Simulation summary

GaBP2 (space group P3m1), (11-20) surface, 7.0 Å film
functional: DFT-LDA
remark: doubtful: it includes the strain energy of another functional's geometry
surface energy per unit area: 0.8 J m⁻²